[PET-OMat-S (machine-learned potential)] ScAlN2 [P4/mmm], neutral N vacancy (next to 4 Al and 2 Sc), 64-atom cell, from the pure elements: E_f = 3.17 eV